Computed values

| crystal | space group | theory | density of states within about 0.2 eV of the Fermi level [states/eV per atom] |
|---|---|---|---|
| SnCd2STe2 | Imm2 | PBEsol | 0.208 |